{"formula": "MgAl2GeN4", "sg": "Pm", "case": "O substituting for N (next to 1 Al, 1 Ge and 2 Mg), 1 in 16", "xc": "optB88-vdW", "remark": "doubtful: it includes the strain energy of another functional's geometry", "substitutional energy [eV]": -1.6}
{"formula": "KLaSiS4", "sg": "P21", "case": "K-site Ca (Ca_K), 1/4 substitution", "xc": "PBEsol", "substitutional energy [eV]": 0.5}
{"formula": "monoclinic ZnMoO4", "case": "Mo-site Sb (Sb_Mo), 1/4 substitution", "xc": "HSE06", "remark": "doubtful: it includes the strain energy of another functional's geometry", "substitutional energy [eV]": 4.9}
{"formula": "HfSi2", "sg": "C2/c", "case": "Hf-site Al (Al_Hf), 1/10 substitution", "xc": "PET-OMAD-S (machine-learned potential)", "substitutional energy [eV]": 3.2}